When orthorhombic SnIrO4 (Cmmm, No. 65) is calculated with r²SCAN+DMFT at 600 K, paramagnetic, with an assumed rate for phonons, the DMFT-calculated specific electrical resistance at 600 K is 1225 micro-ohm cm. We ran r²SCAN+DMFT at 600 K with a fixed double counting, paramagnetic, with an assumed rate for phonons on hexagonal TmMn6Ga2Sn4 (P6/mmm, No. 191) and found that its DMFT-calculated specific electrical resistance at 600 K is 235 micro-ohm cm and its paramagnetic DMFT Seebeck coefficient at 600 K is -2 μV K⁻¹. When orthorhombic Mn3Fe (Pmmm, No. 47) is calculated with r²SCAN+DMFT at 600 K with a fixed double counting, paramagnetic, with an assumed rate for phonons, the DMFT-calculated specific electrical resistance at 600 K is 99 micro-ohm cm and the DFT+DMFT thermopower S(600 K) is -0.1 μV K⁻¹. When orthorhombic Fe2C (diiron carbide) (Pnnm, No. 58) is calculated with r²SCAN+DMFT at 600 K with a fixed double counting, paramagnetic, with an assumed rate for phonons, the DMFT-calculated specific electrical resistance at 600 K is 93 micro-ohm cm. When Nb2Mn3Ir (P63/mmc) is calculated with r²SCAN+DMFT at 600 K with a fixed double counting, paramagnetic, with an assumed rate for phonons (remark: with mostly assumed scattering), the DMFT-calculated specific electrical resistance at 600 K is 75 micro-ohm cm. We ran r²SCAN+DMFT at 600 K with a fixed double counting, paramagnetic, with an assumed rate for phonons on tetragonal Mn2Fe5Al (I4/mmm, No. 139) and found that its DMFT-calculated specific electrical resistance at 600 K is 84 micro-ohm cm and its DFT+DMFT thermopower S(600 K) is -0.5 μV K⁻¹. When rhombohedral Pr2Co15Ga2 (R-3m, No. 166) is calculated with r²SCAN+DMFT at 600 K with a fixed double counting, paramagnetic, with an assumed rate for phonons, the DMFT-calculated specific electrical resistance at 600 K is 87 micro-ohm cm. We ran r²SCAN+DMFT at 600 K with a fixed double counting, paramagnetic, with an assumed rate for phonons on L21 Co2TiSi (remark: with mostly assumed scattering) and found that its DMFT-calculated specific electrical resistance at 600 K is 104 micro-ohm cm. When Fe4Co8Ga3Ge (Pm-3m) (double counting: fixed, bands: r2scan, kelvin: 600) is calculated with r²SCAN+DMFT at 600 K with a fixed double counting, paramagnetic, with an assumed rate for phonons, the DMFT-calculated specific electrical resistance at 600 K is 194 micro-ohm cm and the paramagnetic DMFT Seebeck coefficient at 600 K is -25 μV K⁻¹. We ran r²SCAN+DMFT at 600 K with a fixed double counting, paramagnetic, with an assumed rate for phonons on orthorhombic HfFe6Al6 (Immm, No. 71) and found that its DMFT-calculated specific electrical resistance at 600 K is 134 micro-ohm cm and its DFT+DMFT thermopower S(600 K) is -0.3 μV K⁻¹. We ran r²SCAN+DMFT at 600 K, paramagnetic, with an assumed rate for phonons on GeVO2 (R-3m) (remark: with mostly assumed scattering) and found that its DMFT-calculated specific electrical resistance at 600 K is 29 micro-ohm cm. We ran r²SCAN+DMFT at 600 K with a fixed double counting, paramagnetic, with an assumed rate for phonons on trigonal Fe3GaSi2 (P-3m1, No. 164) (double counting: fixed, bands: r2scan, kelvin: 600) (remark: with mostly assumed scattering) and found that its DMFT-calculated specific electrical resistance at 600 K is 31.1 micro-ohm cm and its paramagnetic DMFT Seebeck coefficient at 600 K is -30 μV K⁻¹.